Computed values

Ge3≡Ge• center with its central Ge replaced by P near the interface between Al$_2$O$_3$ and Ge(001), 0.5 Å deep in Ge, interface 2, bottom Ge(001)/Al$_2$O$_3$ interface by r²SCAN (remark: one site in one model; shallow levels aren't counted) → stable charge across the gap of Ge 0.00 e